DFT results

Q: What does optB86b-vdW give for In2Al3As4Sb in Cm (remark: doubtful: it includes the strain energy of another functional's geometry)?
A: The formation energy is -0.30 eV/atom.

Q: What does r2SCAN meta-GGA give for Ta5NbC4 in P4/m?
A: The a-axis length is 6.185 Å, the unit cell dimension c is 3.148 Å, the theoretical density is 14.42 g/cc, the average nearest-neighbor distance ⟨dNN⟩ is 2.317 Å, the minimum first-shell distance around C is 2.308 Å and the maximum distance from C to its first-shell neighbors is 2.636 Å.

Task: estimate the r2SCAN meta-GGA result for TaNi6Cd in P4/mmm.
Answer: DOS near EF (about ±0.2 eV) 0.835 states/eV per atom

Q: What does MACE-MPA-0 (machine-learned potential) give for GeTe2 in P-3m1?
A: The volume per atom is 27.8 A^3/atom.